At the LAK level, tetragonal Y2Sn3Sb (I4_1/amd) shows a density of states within about 0.4 eV of the Fermi level of 0.345 states/eV per atom.

According to MS1, an Al-for-Si substitution in orthorhombic Ir2Si (Pnma) (1 of 8 replaced) has a density of states within about 0.4 eV of the Fermi level of 0.448 states/eV per atom.